Computed values

Formula  Space group  System  Theory  Remark  Result
the reaction N2H4* → 2 NH2* on Ir(111) precovered with 7.8 Cl per nm²  -  1.03 nm² cell  harmonic transition-state theory on optB88-vdW//rev-vdW-DF2  the same calculation in rev-vdW-DF2 missed its lab check on clean surfaces' barriers; the layer rearranges into a higher form than its reference, and a lower one may exist; the search may have missed a lower arrangement of the layer; the saddle is mainly another motion than the bond's breaking  log10(k_f/s⁻¹) at 200 °C 4.3; log10(k_f/s⁻¹) at 300 °C 6.1; log10(k_f/s⁻¹) at 400 °C 7.4; 300 °C reverse rate constant per site at unit coverages, log10(k/s⁻¹) 8.8
bare Mo(110)  -  band of the bend of NH bonded to C and two Mo (mixed with the bend of CH bonded to two C and Mo; the 3rd highest in wavenumber of 3 such; one mode per cell) at the reacting site after the step aniline → NHPh* + H* (aniline dissociates at a bond to H), 1.1 nm² cell  PBEsol  such values missed their lab check in r2SCAN+rVV10; the product may have lower forms  wave number (harmonic) 704 cm-1
AlAs  F4̄3m, no. 216  C_As at the As core of the 30° Shockley partial dislocation, Burgers vector 1/6⟨112⟩, line along ⟨110⟩, glide plane (111), core structure: glide set, with its core atoms paired along the line, one defect per 16.1 Å of line  r²SCAN  -  nearest-neighbor distance of C at the dislocation core, charge state -1 1.98 Å; net atomic charge of C at the dislocation core from Löwdin population analysis, charge state -1 -1.08 e; lowest-energy site to core center distance (q = -1) 4.3 Å; excess Voronoi volume of its most stable site in the clean dislocation core, for charge state -1 -5.0 %
amorphous In-Zn oxide (In:Zn = 1:2)  -  Zn atom (bonded to 4 O; 3.94 Å from the defect) at interstitial H (charge -1; as a hydroxyl; nearest metals Zn at 2.7 Å, In at 2.7 Å, Zn at 2.8 Å, Zn at 3.1 Å and Zn at 3.1 Å)  r²SCAN  not checked against measurements; a learned potential made the glass; it may ionize in a larger cell; metals trap two of the electrons, and in HSE06 such forms are almost never as stable as charge +1; includes a lasting rearrangement of the glass; without the cell's charged background, about 0.2 eV higher per unit of positive charge; with the core hole its sign may differ  Zn 1s binding energy shift without final-state effects, relative to the Zn average in the defect-free film -0.13 eV; initial-state contribution to the Zn 1s binding energy shift, referenced to the same atom with no defect present -0.37 eV
N on O's site near the interface of amorphous SiO2 on amorphous InGaZnO4 (model 2)  -  1.5 Å into the amorphous InGaZnO4 from interface 1  TASK  one site in one model; a metastable level in HSE06; the glass itself may hold the carrier; the defect moves or rebonds away from this site; an unsure charge correction; the same calculation in HSE06 missed its lab check  ε(+4/+3) − E_VBM, a-InGaZnO₄ 1.87 eV
an extra Cl atom in amorphous Ti35Si22N43  -  mean over cells, without zero-point energy  RPBE on rescaled r²SCAN geometries  not checked against measurements; a site's energy may be too low, if the glass itself settled; a most stable site has a host atom moved to another place, and a lower one may have been missed; the glass itself settled at a site, which makes this unsure; a learned potential made the glass  incorporation energy per atom at the most stable site (Cl₂ gas reference) -1.11 eV
bare amorphous Al₂O₃ substrate  -  F atom (bonded to W; one of 4 alike) of intact adsorbed WF6, surface coverage 0.90 nm⁻²  r²SCAN ΔSCF on r²SCAN+rVV10 geometries  not checked against measurements; one small patch, and a learned potential made the glass; partly dissociated, with a bond stretched by over 18%; at best metastable, as a reacted form is lower  F 1s binding-energy shift excluding final-state relaxation, relative to F bound to W in gaseous WF₆ -0.70 eV
cation–anion codoped Pca2₁ ZrO₂ (Y on 6.25% of cation sites, H on 3.12% of anion sites)  -  unstressed, one Zr₃₀Y₂O₆₂H₂ SQS, uniform polarization inversion, polar → tetragonal → reversed polar  LDA  not checked against measurements  ferroelectric switching barrier 37.5 meV per formula unit; end-point energy difference of the switching path (final minus initial) at fixed dopant arrangement 16.8 meV per formula unit; spontaneous polarization P_s (half the switched charge along c) 51.7 μC cm⁻²